1. bare W(110) slab, surface W atom (bonded to 10 W, and to C and W of the adsorbate; 0.2 Å above the adsorbate-free surface's top heavy atom; one of 3 alike) beside reacted W(CO)6 (split into C5O5W (on W) and CO (on W)), coverage = 0.88/nm2: r2SCAN+rVV10 (remark: other products may be lower) W-W bond length (min) 2.71 angstrom, largest bond length d(W–W) 3.22 angstrom, W–C bond length to the adsorbate 1.95 angstrom, W–W_ads bond length 3.34 angstrom